Simulation summary

We ran r²SCAN+D3(BJ) on thorium nitride bromide (ThNBr) in #129 and found that its average volume per atom is 21.3 Å3/atom.
When Al3N2P in #119 is calculated with DFT-HSE06, the average volume per atom is 13.1 Å3/atom.
When KLu2FeO6 in R-3 is calculated with DFT-r2SCAN, the average volume per atom is 13.7 Å3/atom.
When MoHf2C3 in #12 is calculated with BEEF-vdW, the average volume per atom is 11.7 Å3/atom.
When ZnLa2Ca in #123 is calculated with DFT-PBEsol, the average volume per atom is 31.5 Å3/atom.
We ran MS2 on Ga3P2As in #156 (under biaxial strain of -0.75% in the (0001) plane) and found that its average volume per atom is 21.2 Å3/atom.
We ran DFT-PBEsol on Zr2GaN in R-3m and found that its average volume per atom is 15.7 Å3/atom.
When Ba2Zn4Al2SiGe in Amm2 is calculated with vdW-DF3-opt2, the average volume per atom is 21.5 Å3/atom.
When Fe6Ti3TaSc2 in #107 is calculated with DFT-HSE06, the average volume per atom is 13.6 Å3/atom.
When Nb3Ti in #123 is calculated with DFT-r2SCAN, the average volume per atom is 17.7 Å3/atom.
We ran PET-OMat-S (machine-learned potential) on InZn5V2 in #21 and found that its average volume per atom is 15.9 Å3/atom.
When SnInNiPd in #216 is calculated with SevenNet-0 (machine-learned potential), the average volume per atom is 17.3 Å3/atom.